DFT results

compound; symmetry; case; method; result; experiment
Ag4GaIr3S8O32; C2/m, No. 12; -; HSE06; "calculated fundamental gap including spin–orbit effects 3.64 eV; density ρ 4.85 g/cm3; formation energy with respect to competing phases 0 meV atom⁻¹"; -
VIr3Cs12F28; Immm, No. 71; -; r²SCAN; formation enthalpy -2.69 eV per atom; -
orthorhombic magnesium silicon nitride; Pna21, No. 33; point defect N_{i}; r²SCAN; "single-atom nitrogen binding energy in the host -3.91 eV; ΔV_rel(N_i) 10.9 Å3; change in total cell magnetisation on addition of one nitrogen atom 1 μB"; -
iron thiogallate; P-3m1, No. 164; -; vdW-DF-cx; "barrier height for layer gliding 1.34 meV/Å^2; interlayer slip barrier (harder-to-shear interface if there are two) 1.34 meV/Å^2"; -
InNi2O4; Fd-3m, No. 227; (311) surface plane; r²SCAN; "DFT-r2SCAN adsorption energy of atomic hydrogen -1.605 eV; r2SCAN E_ad(CO) -1.07 eV; E_ads(H) − E_ads(CO) (r²SCAN) -0.53 eV"; -
chromium diphosphide; C2/m, No. 12; point defect C_{i}; r²SCAN; change in total cell magnetisation on addition of one carbon atom 1.36 μB; -
Al16Ni7MgO32; Cm, No. 8; -; r2SCAN+U; average volume per atom 9.4 Å3/atom; -
CuAu-ordered silver indium sulfide; -; -; HSE06; calculated electronic band gap 1.31 eV; AgInS2 (chalcopyrite, I-42d): band gap = 1.87 eV (300 K)
Cu15La16LiSb32; I-42m, No. 121; -; r2SCAN+rVV10; formation enthalpy -0.86 eV per atom; -
FeNbGe; P-62m, No. 189; -; r²SCAN; total magnetic moment per atom 0.00 μB/atom; -
Ta2Ti3B6; Cmmm, No. 65; (111) surface plane; r²SCAN; E_vac − E_F 4.27 eV; -
TiSn15S32; R-3m; (11-20) surface; r²SCAN; surface energy γ 0.42 J m-2; -